When pyrite-type iridium ditelluride is calculated with r²SCAN+rVV10, the heat of formation is -0.26 eV/atom.

We ran DD-r²SCANH with spin-orbit coupling on La3MoN5 [I4/mcm] and found that its computed VBM–CBM gap is 1.57 eV.